Computed values

Within harmonic transition-state theory on optB88-vdW//rev-vdW-DF2, the elementary step SiH2N(C(CH3)(NCH3))(CH3)* → SiH2* + Me-amd* on the (10-15) surface of ruthenium (Me-amd: N,N'-dimethylacetamidinate) (remark: the same calculation in rev-vdW-DF2 missed its lab check on barriers; further bonds break past the saddle) is found to have a log10 of the rate constant of the forward reaction in s⁻¹ at 200 °C of 12.1, a log10 of the rate constant of the forward reaction in s⁻¹ at 300 °C of 12.4, a log10 of the rate constant of the forward reaction in s⁻¹ at 400 °C of 12.6 and a log10 of the reverse rate constant in s⁻¹ at 300 °C, per site at unit coverages of 7.9. Within harmonic transition-state theory on rev-vdW-DF2, the reaction Ir(MeCp)(chd)* + O* → Ir(MeCp)* + cyclo[CH(O)CHCH2CH2CHCH]* on Ir(111) (chd: 1,3-cyclohexadiene) (remark: this method missed its lab check on barriers; the path may rise further; only an estimate, as no saddle converged) is found to have a base-10 logarithm of the per-site forward rate constant in s⁻¹ at 200 °C and unit coverages of 2.6, a base-10 logarithm of the per-site forward rate constant in s⁻¹ at 300 °C and unit coverages of 4.5, a base-10 logarithm of the per-site forward rate constant in s⁻¹ at 400 °C and unit coverages of 5.9 and a log10 of the reverse rate constant in s⁻¹ at 300 °C, per site at unit coverages of -17.5. Within harmonic transition-state theory on r2SCAN+rVV10//rev-vdW-DF2, MoCl2(ads) → MoCl(ads) + Cl(ads) on hexagonal MoSi2(10-11) (Si termination) (remark: the same calculation in rev-vdW-DF2 missed its lab check on barriers; a bond is so stretched that an adsorbate may be little more than its pieces; the barrier may be too low, as DFT didn't follow the whole path; the barrier may be far too high, as the path may not begin at the reactant's lowest pose; the path may not begin at the reactant's pose) is found to have a log10 of the rate constant of the forward reaction in s⁻¹ at 200 °C of 6.3, a log10 of the rate constant of the forward reaction in s⁻¹ at 300 °C of 7.4 and a log10 of the rate constant of the forward reaction in s⁻¹ at 400 °C of 8.1. the reaction MoH2(cyclo[CCHCHCHCH])(Cp)* → MoH2(Cp)* + cyclo[CCHCHCHCH]* on Mo(321) was studied in harmonic transition-state theory on r2SCAN+rVV10//rev-vdW-DF2 (remark: the same calculation in rev-vdW-DF2 missed its lab check on barriers), where its log10 of the rate constant of the forward reaction in s⁻¹ at 200 °C equals 8.3, its log10 of the rate constant of the forward reaction in s⁻¹ at 300 °C equals 9.1, its log10 of the rate constant of the forward reaction in s⁻¹ at 400 °C equals 9.7 and its log10 of the reverse rate constant in s⁻¹ at 300 °C, per site at unit coverages equals 4.6. *SiH3CH3 → *SiH2CH3 + *H on C54-TiSi2(111) (Si-terminated) was studied in harmonic transition-state theory on r2SCAN+rVV10//rev-vdW-DF2 (remark: the same calculation in rev-vdW-DF2 missed its lab check on barriers; only an estimate, as no saddle converged), where its log10 of the rate constant of the forward reaction in s⁻¹ at 200 °C equals 12.1, its log10 of the rate constant of the forward reaction in s⁻¹ at 300 °C equals 12.0, its log10 of the rate constant of the forward reaction in s⁻¹ at 400 °C equals 12.0, its log10 of the reverse rate constant in s⁻¹ at 300 °C, per site at unit coverages equals 8.9 and its log10 of the reactive uptake coefficient per gas-surface collision at T = 300 °C equals -0.3. the reaction RhCp(CO)2* + H* → Rh(CO)2* + CpH* on Rh(111) precovered with 12.7 H per nm² (1.57 nm² cell) was studied in harmonic transition-state theory on rev-vdW-DF2 (remark: this method missed its lab check on clean surfaces' barriers; the barrier may be too high, as the path starts above the reactants' lowest state; no saddle was found on the path; may be too fast, as any rise to the separated fragments isn't counted), where its base-10 logarithm of the per-site forward rate constant in s⁻¹ at 200 °C and unit coverages equals -11.8, its base-10 logarithm of the per-site forward rate constant in s⁻¹ at 300 °C and unit coverages equals -7.0 and its base-10 logarithm of the per-site forward rate constant in s⁻¹ at 400 °C and unit coverages equals -3.6.